Calculated properties

ordered Cd0.25Hg0.75Te (Amm2, orthorhombic), sheared by +1.8% between the [001] and [100] axes / PBEsol / lowest optical phonon at the zone centre (negative if imaginary): 18.99 cm⁻¹